Calculations on the initial uptake of methoxo(methyl)bis(methylcyclopentadienyl)hafnium after the inhibitor acetylacetone (enol) (100 Pa; a layer with a one-molecule gap in each cell wherever it stays) on bare Cu(111) as against amorphous HfO₂ with 6.7 × 10¹⁴ OH/cm² (precursor supplied at 10 Pa) with transition-state theory on rev-vdW-DF2//r2SCAN+rVV10 (no better than guessing on published processes) (remark: this method missed its lab check on sticking probabilities; first steps on ideal surfaces, not a film's selectivity; one patch of a glass that a learned potential made; the limits are for a further step that takes 1 s or no time; this approach missed its lab check on selectivity; uptake on Cu(111) is rough; uptake on HfO2 is rough) yield a lower bound on log10 of the ratio of uptake rates, Cu(111) to HfO₂, at 150 °C of 11.4, a lower bound on log10 of the ratio of uptake rates, Cu(111) to HfO₂, at 250 °C of 9.5, an upper bound on log10 of the uptake-rate ratio, Cu(111) to HfO₂, at 150 °C of 19.6 and an upper bound on log10 of the uptake-rate ratio, Cu(111) to HfO₂, at 250 °C of 16.1.